The reaction MoCl5 → MoCl3* + Cl* + Cl* (in which further bonds part too) on uncovered t-W2N(001), β-Mo2N prototype (1.46 nm² cell, gas at 10 Pa) was studied in transition-state theory on r²SCAN+rVV10 (remark: this method missed its lab check on sticking probabilities; the slab has a lower form), where its Arrhenius activation energy of the reaction from the adsorbed state (250 °C) equals 0.39 eV, its log10 of the prefactor of the reaction from the adsorbed state in s⁻¹ (250 °C) equals 13.0, its log10 of the rate constant of the reaction from the adsorbed state in s⁻¹ (250 °C) equals 9.2 and its log10 of the forward rate per site in s⁻¹, ignoring the reverse reaction (250 °C) equals 4.1.
The reaction Mo(CO)6 → Mo(CO)5* + CO* at a full inhibitor layer of methanesulfonic acid (bound by MeSO3H → CH3SO3* + ½ H2; 5.6 per nm²) on clean TiN(100) (1.78 nm² cell, gas at 10 Pa) was studied in transition-state theory on rev-vdW-DF2//r²SCAN+rVV10 (remark: not checked against measurements; from a constrained structure, not a true saddle; its electronic state is in doubt; with estimated vibrations), where its log10 of the rate constant of the reaction from the adsorbed state in s⁻¹ (250 °C) equals -58.7.
The reaction AlEt3 → C6H14Al* + H* (by C-H scission; AlEt3 = triethylaluminium) at a full inhibitor layer of aniline (bound by aniline → C6H6N* + ½ H2; 5.4 per nm²) on clean Cu(111) surface (1.48 nm² cell) was studied in rev-vdW-DF2//r²SCAN+rVV10 (remark: not checked against measurements; from a constrained structure, not a true saddle), where its transition-state energy (relative to the separated reactants) equals 3.81 eV, its activation barrier (from the adsorbed state) equals 4.31 eV and its shift of the transition-state energy by the inhibitor (inhibited less uninhibited surface, each at its best site) equals 3.89 eV.
The reaction Zr(NMe2)4 → C8H23N4Zr* + H* (by C-H scission; Zr(NMe2)4 = tetrakis(dimethylamido)zirconium) on model Ru native oxide: disordered RuO2 overlayer on Ru(0001), 3.8 OH per nm² (1.57 nm² cell) was studied in RPBE//r²SCAN+rVV10 (remark: r2SCAN+rVV10 missed its lab check on barriers; includes a change of the surface's moments; includes a rearrangement of the surface; its electronic state is in doubt; one patch of a glass that a learned potential made), where its activation barrier (from the adsorbed state) equals 1.58 eV.
The reaction Si-H* + RuCp2 → Si-Ru(C5H5)* + CpH (RuCp2 = bis(cyclopentadienyl)ruthenium) on H–Si(110) (every top-layer Si singly H-terminated) (1.25 nm² cell, gas at 10 Pa) was studied in transition-state theory on HSE06-D3(BJ)//r²SCAN+rVV10 (remark: r2SCAN+rVV10 missed its lab check on sticking probabilities; other bonds change too), where its log10 of the net rate per site in s⁻¹, ignoring competing reactions (150 °C) equals -23.0, its log10 of the net rate per site in s⁻¹, ignoring competing reactions (250 °C) equals -18.4, its log10 of the net rate per site in s⁻¹, ignoring competing reactions (350 °C) equals -15.3 and its log10 of the net rate per site in s⁻¹, ignoring competing reactions (450 °C) equals -13.0.
MoCl5 adsorbed on a full inhibitor layer of bis(dimethylamino)dimethylsilane (bound by SiMe2(NMe2)2 + H* → SiC4H12N* + C2H7N; 2.0 per nm²), less one molecule per cell, on Mo native oxide, modeled as a-MoO3 with 4.1 OH/nm² (1.46 nm² cell) was studied in r²SCAN+rVV10 (remark: it binds more strongly between the inhibitors; one patch of a glass that a learned potential made), where its shortest distance from the molecule's Cl to the surface's H equals 2.22 Å, its shortest distance from the molecule's Cl to the surface's Mo equals 2.59 Å, its shortest distance from the molecule's Mo to the surface's O equals 1.89 Å, its height of the precursor's Mo above the undisturbed layer's top heavy atom equals -0.4 Å and its net Bader charge of the adsorbed molecule equals -0.21 e.
The reaction AlH3(NMe3) → AlH3* + NMe3 (AlH3(NMe3) = trihydrido(trimethylamine)aluminium) at a full inhibitor layer of (dimethylamino)trimethylsilane (bound by SiMe3(NMe2) + H* → SiC3H9* + C2H7N; 2.8 per nm²), less one molecule per cell, on OH-terminated amorphous SiO2 (4.1 OH nm⁻²) (1.45 nm² cell, gas at 10 Pa) was studied in transition-state theory on optB88-vdW//r²SCAN+rVV10 (remark: not checked against measurements; from a constrained structure, not a true saddle; one patch of a glass that a learned potential made; the products lie above the transition state; the slab has a lower form; with estimated vibrations), where its Arrhenius activation energy of the reaction from the adsorbed state (250 °C) equals 0.54 eV, its log10 of the rate constant of the reaction from the adsorbed state in s⁻¹ (250 °C) equals 7.5 and its log10 of the reaction probability per collision (250 °C) equals -4.2.
The reaction Si(nPr)(OMe)3 → Si(nPr)(OMe)2* + OMe* (with one of the surface's OH pulled off it and onto the Si; Si(nPr)(OMe)3 = trimethoxy(propyl)silane) on hydroxylated m-ZrO2(-111) surface (4.5 bridging OH/nm²) (1.33 nm² cell, gas at 10 Pa) was studied in transition-state theory on HSE06-D3(BJ)//r²SCAN+rVV10 (remark: r2SCAN+rVV10 missed its lab check on sticking probabilities; a higher saddle may lie on the way; includes a rearrangement of the surface; with estimated vibrations), where its log10 of the rate constant of the reaction from the adsorbed state in s⁻¹ (250 °C) equals 5.1.
The reaction Ru(chd)(CO)2* + H2 → RuH(CO)2(chd·H)* (and then RuC8H10O2 leaves to the gas) on product state of Ru(chd)(CO)3 → Ru(chd)(CO)2* + CO on amorphous HfO2 with 6.7 OH per nm² (1.19 nm² cell) was studied in HSE06-D3(BJ)//r²SCAN+rVV10 (remark: not checked against measurements; one patch of a glass that a learned potential made), where its reaction energy (from the separated reactants to the adsorbed products) equals -0.52 eV, its reaction energy (from the separated reactants to the separated products) equals 0.79 eV and its desorption energy of the gaseous product equals 1.31 eV.
The reaction O-H* + Ru(tmm)(CO)3 → O-Ru(CO)3(tmm·H)* (Ru(tmm)(CO)3 = tricarbonyl(trimethylenemethane)ruthenium) at a full inhibitor layer of butanethiol (bound by BuSH + OH* → C4H9S* + H2O; 5.7 per nm²), less one molecule per cell, on (0001) surface of wurtzite CoO bearing 5.7 bridging OH groups per square nanometre, representing cobalt native oxide (1.40 nm² cell, gas at 10 Pa) was studied in transition-state theory on HSE06-D3(BJ)//r²SCAN+rVV10 (remark: not checked against measurements; a higher saddle may lie on the way; from a constrained structure, not a true saddle; with estimated vibrations), where its Arrhenius activation energy of the reaction from the adsorbed state (250 °C) equals 3.25 eV, its log10 of the rate constant of the reaction from the adsorbed state in s⁻¹ (250 °C) equals -18.4 and its log10 of the reaction probability per collision (250 °C) equals -32.6.
Within optB88-vdW//r²SCAN+rVV10, the reaction MoO2Cl2 → MoOCl2* + O* at a full inhibitor layer of CF3C2H4SH (bound by CF3C2H4SH → C3H4SF3* + ½ H2; 5.9 per nm²), less one molecule per cell, on clean Mo(110) surface (1.54 nm² cell) (remark: not checked against measurements; the inhibitors move aside, over an unknown barrier; the reference layer relaxed to a lower form; the top may be a constrained point on the way into the layer) is found to have a transition-state energy (relative to the separated reactants) of 0.40 eV and a shift of the transition-state energy by the inhibitor (inhibited less uninhibited surface, each at its best site) of 5.03 eV.
The reaction Ru(tmm)(CO)3 → Ru(tmm)(CO)2* + CO (Ru(tmm)(CO)3 = tricarbonyl(trimethylenemethane)ruthenium) at a full inhibitor layer of aniline (bound by aniline + OH* → C6H6N* + H2O; 3.3 per nm²), less one molecule per cell, on (0001) facet of hexagonal La2O3 bearing 10.0 hydroxyl (OH) groups per square nanometer (1.20 nm² cell) was studied in r²SCAN+rVV10 (remark: not checked against measurements; the slab has a lower form; the surface has many forms, and lower ones may exist), where its transition-state energy (relative to the separated reactants) equals 1.13 eV, its activation barrier (from the adsorbed state) equals 1.94 eV, its shift of the transition-state energy by the inhibitor (inhibited less uninhibited surface, each at its best site) equals 0.33 eV, its reaction energy (from the separated reactants to the adsorbed products) equals 0.98 eV and its reaction energy (from the separated reactants to the separated products) equals 1.02 eV.
The reaction Si(OH)(OtBu)3 → C12H27O4Si* + H* (by O-H scission; Si(OH)(OtBu)3 = tris(tert-butoxy)(hydroxy)silane) at a full inhibitor layer of aniline (bound by aniline → C6H6N* + ½ H2; 1.9 per nm²), less one molecule per cell, on clean Ru(0001) surface (1.57 nm² cell, gas at 10 Pa) was studied in transition-state theory on r²SCAN+rVV10 (remark: not checked against measurements; an unconfirmed saddle; with estimated vibrations), where its Arrhenius activation energy of the reaction from the adsorbed state (250 °C) equals 0.06 eV, its log10 of the prefactor of the reaction from the adsorbed state in s⁻¹ (250 °C) equals 13.1, its log10 of the rate constant of the reaction from the adsorbed state in s⁻¹ (250 °C) equals 12.5 and its log10 of the reaction probability per collision (250 °C) equals 0.0.
Within ωB97M-V//r²SCAN+rVV10, the reaction O-[C3H9Si]* + InMe3 → O-InMe2* + [C3H9Si]Me (InMe3 = trimethylindium) at a full inhibitor layer of (dimethylamino)trimethylsilane (bound by SiMe3(NMe2) + H* → SiC3H9* + C2H7N; 2.7 per nm²) on OH-terminated amorphous Al2O3 (7.2 OH nm⁻²) (1.11 nm² cell) (remark: not checked against measurements; one patch of a glass that a learned potential made; the slab has a lower form) is found to have a transition-state energy (relative to the separated reactants) of 1.01 eV, an activation barrier (from the adsorbed state) of 1.72 eV, a reaction energy (from the separated reactants to the adsorbed products) of -0.20 eV and a reaction energy (from the separated reactants to the separated products) of 0.45 eV.
Within transition-state theory on ωB97M-V//r²SCAN+rVV10, tetrakis(dimethylamido)hafnium adsorbed on a full inhibitor layer of (dimethylamino)trimethylsilane (bound by SiMe3(NMe2) + H* → SiC3H9* + C2H7N; 2.5 per nm²) on amorphous Si2N2O functionalized with NH2 at 1.7/nm², OH at 3.4/nm² and NH at 3.4/nm² (1.18 nm² cell) (remark: not checked against measurements; one patch of a glass that a learned potential made; the slab has a lower form; with estimated vibrations) is found to have a log10 of the rate constant of molecular desorption in s⁻¹ (150 °C) of 10.4 and a log10 of the rate constant of molecular desorption in s⁻¹ (250 °C) of 12.1.
Within rev-vdW-DF2//r²SCAN+rVV10, the reaction ZrCp(NMe2)3 → C11H22N3Zr* + H* (by C-H scission; ZrCp(NMe2)3 = (cyclopentadienyl)tris(dimethylamido)zirconium) at a full inhibitor layer of (dimethylamino)trimethylsilane (bound by SiMe3(NMe2) → SiC5H14N* + ½ H2; 2.0 per nm²), less one molecule per cell, on clean W(110) surface (1.48 nm² cell) (remark: not checked against measurements) is found to have a reaction energy (from the separated reactants to the adsorbed products) of -2.03 eV.